## diffusion of the pair of substitutional B and a vacancy on Si sites along the coincidence interface of tetragonal WSi2(110) with Ti-terminated TiN(111), matched at 4:9 surface cells, rotated by 0.2°, TiN strained by 1.2% and 0.4%
RPBE results
remark: the same calculation in r2SCAN missed its lab check; an idealized interface
segregation energy from the same defect in bulk WSi2 (negative if bound): -1.16 eV

## diffusion of the Si vacancy along the coincidence interface of tetragonal WSi2(110) with Si-terminated 3C-SiC(111), matched at 4:9 surface cells, rotated by 0.2°, SiC strained by -1.7% and -2.5%
RPBE results
remark: the same calculation in r2SCAN missed its lab check; an idealized interface
segregation energy from the same defect in bulk WSi2 (negative if bound): 0.29 eV

## diffusion of the interstitial B along the (211) twin boundary in C11b WSi2
DFT (PBEsol) results
remark: not checked against measurements; some host atoms leave their sites in the lowest form
segregation energy from the same defect in bulk WSi2 (negative if bound): -1.55 eV